crystal & space group & system & theory & remark & result \\
\hline
tetragonal Sr₂ZrAlO₆ & I4/mmm & S at the O position, 1 in 18 & TASK & - & electronic density of states near the Fermi level (within about 0.4 eV) 0.478 states/eV per atom \\
orthorhombic La₂Au & Pnma & (001) slab, 14.1 Å film & DFT-PBEsol & - & γ_surf 0.89 J/m^2 \\
triclinic CuAgAl₂S₂Te₂ & P1 & - & DFT-PBEsol & - & hole conductivity effective mass (directional harmonic mean) 0.343 m_0; Hill shear modulus 24.05 GPa; VRH Young's modulus 64.25 GPa; maximum zone-centre vibrational frequency of the computational cell 414.0 cm⁻¹; energy relative to the composition-weighted average of CuAlSTe and AgAlSTe in their Cc forms 6.361 meV per atom; Poisson's ratio (Voigt–Reuss–Hill average) 0.336 \\
tetragonal YZrCo₂ & P4/mmm & Ca at the Y position, 1 in 8 & HISS & - & electronic density of states near the Fermi level (within about 0.4 eV) 0.452 states/eV per atom; degree of spin polarisation around EF 15.17 %; net spin magnetization integrated over the cell 9.896 μB; highest spin magnetic moment among all atomic sites 1.688 μB \\
CdHg2S2Se & C2 & neutral S vacancy, 24-atom cell, from the pure elements & vdW-DF-cx & doubtful: it includes the strain energy of another functional's geometry & formation enthalpy 1.82 eV \\
hexagonal BaAuCu & P6̄m2 & neutral Au monovacancy, 24-atom cell, from the pure elements & DFT-r2SCAN & - & formation enthalpy 1.75 eV \\
Hf3Ti3C2N4 & P4mm & Se substituting for N (site 3 of 4), 1 in 16 & vdW-DF2 & doubtful: it includes the strain energy of another functional's geometry & ΔE_sub 3.59 eV \\
Ag2CdSiS4 & Pmn21 & Zn substituting for Ag, 1 in 8 & r2SCAN+rVV10 & - & ΔE_sub 0.56 eV \\